Computed values

r2SCAN on HSE06 geometries run on diamond (C), germanium-sulfur pair (Ge_C–S_C), charge -1, spin 1/2, about Cs symmetry, nucleus: C with 4 C at 1.51 to 1.59 Å, 4.17 Å from the atom with the most spin, mean of 2 alike (remark: in a test radical the isotropic part was over 25% off the all-electron value) finished: isotropic ¹³C hyperfine coupling constant = 22.2 MHz, dipolar part of the ¹³C hyperfine interaction, (A∥ − A_iso)/2 = -0.38 MHz
r2SCAN on HSE06 geometries run on 4H-SiC, substitutional platinum impurity at the silicon site, 4H polytype, charge -2, spin 1, on the hexagonal site of Si, about C3v symmetry, nucleus: C with 4 Si at 1.86 to 1.90 Å, 4.78 Å from the atom with the most spin, mean of 3 alike (remark: the ground state is unsure; in a test radical the isotropic part was over 25% off the all-electron value) finished: isotropic ¹³C hyperfine coupling constant = 2.06 MHz, dipolar part of the ¹³C hyperfine interaction, (A∥ − A_iso)/2 = 0.29 MHz